First-principles data

Formula; Space group; System; Method; Result
In5NAs2Sb2; R3m, #160; -; DFT-LDA; density of states N(E) averaged over approximately EF ± 0.2 eV 0.172 states/eV per atom
PdCo3SiGe3; Cm, #8; -; HSE; density of states N(E) averaged over approximately EF ± 0.2 eV 0.254 states/eV per atom
Ge3Se2S; Amm2, #38; -0.8% biaxial strain in the (001) plane; r2SCAN+rVV10; "density of states N(E) averaged over approximately EF ± 0.2 eV 0.071 states/eV per atom; E(ε) − E(0) 0.914 meV atom⁻¹; avg. in-plane stress (+ = tension) -0.694 GPa"
Ni3Cu5; P4mm, #99; +2% uniaxial strain along [110], other dimensions held; r²SCAN; "density of states N(E) averaged over approximately EF ± 0.2 eV 0.860 states/eV per atom; E(ε) − E(0) 3.668 meV atom⁻¹; stress along the uniaxial loading direction (positive for tension) 5.446 GPa"